Computed values

DFT-HSE06 predicts that a complex of a silicon self-interstitial and a substitutional antimony dopant in silicon (charge 0, spin 1/2, about Cs symmetry) has a total net spin on antimony atoms of 0.42 electrons and a total net spin on silicon atoms of 0.58 electrons.